## Ge1 O4 Si1 [P2], on the lattice of SnSiO4
DFT-PBE results
electron band mass: 0.52 m0

## Si1 Sn1 [R3m]
DFT-PBEsol results
electron band mass: 0.12 m0

## Ba2 O6 Sn1 Zr1 [P4/mmm]
DFT-r2SCAN results
electron band mass: 0.33 m0

## Ni3 O6 Te1 [R3], -3% biaxial strain in the (0001) plane
DFT-r2SCAN results
electron band mass: 0.41 m0

## Bi1 O2 Rb1 [R3̄m]
WC results
electron band mass: 0.31 m0

## O7 Sc3 Ta1 [C222₁], +0.8% biaxial strain in the (010) plane
DFT-PBE results
electron band mass: 1.53 m0

## P2 Pd3 S8 [P3̄m1], +1.5% uniaxial strain along [1-100]
PBE+D3(BJ) results
electron band mass: 1.10 m0

## O4 Si1 Sn1 [C2], -2.4% biaxial strain in the (010) plane
DFT-PBEsol results
electron band mass: 0.63 m0

## O5 Ta1 V1 [P2₁/m], +3% biaxial strain in the (010) plane
DFT-r2SCAN results
remark: doubtful
electron band mass: 3.66 m0

## Zn2Ta2O7 [Fd-3m]
DFT-PBEsol results
electron band mass: 0.28 m0

## Cs4ZnCl6 [Im-3m]
WC results
electron band mass: 0.52 m0

## La1 O6 Y3 [P3m1]
DFT-PBEsol results
electron band mass: 0.98 m0

## Al3 Ga2 In1 P6 [Pm]
DFT-PBE results
remark: doubtful
electron band mass: 0.41 m0

## Ge2Sb2S5 [P-3m1]
DFT (LDA) results
electron band mass: 0.20 m0

## Cs2 Se1 [P6₃/mmc], at 0.5 GPa
DFT-PBE results
electron band mass: 0.27 m0

## K1 La1 O4 Ti1 [P4/nmm], +1.6% biaxial strain in the (001) plane
DFT-r2SCAN results
electron band mass: 0.88 m0

## Cd5 S4 Se1 [Cm]
DFT-r2SCAN results
electron band mass: 0.14 m0

## Cs2HgCl4 [P21], +1.6% biaxial strain in the (010) plane, other dimensions held
DFT-PBEsol results
electron band mass: 0.65 m0

## cubic KNbO₃, -0.8% uniaxial strain along [111]
rev-vdW-DF2 results
electron band mass: 0.38 m0

## Hf2 O8 Si1 Sn1 [I4̄m2], +2% biaxial strain in the (100) plane, other dimensions held
DFT-PBE results
electron band mass: 0.56 m0

## hexagonal La2O3 [P-3m1], -0.8% biaxial strain in the (0001) plane
DFT-r2SCAN results
remark: doubtful
electron band mass: 1.37 m0

## Cs1 F4 Li1 Zn1 [P4/mmm], at 6 GPa
DFT-r2SCAN results
electron band mass: 0.56 m0

## N2 O6 Zn1 [Pa3̄], +3% uniaxial strain along [111]
DFT-PBEsol results
electron band mass: 5.48 m0

## LaBiAl2O6 [P4/mmm]
DFT-PBE results
electron band mass: 0.42 m0